one Re atom on free-standing graphene with a four-atom hole (one C and its three neighbours) whose 6 rim atoms each carry one H by RPBE on r²SCAN+rVV10 geometries (remark: the same calculation in r2SCAN+rVV10 missed its lab check) -> energy of the penetration transition state referenced to the adatom on the pristine sheet -1.25 eV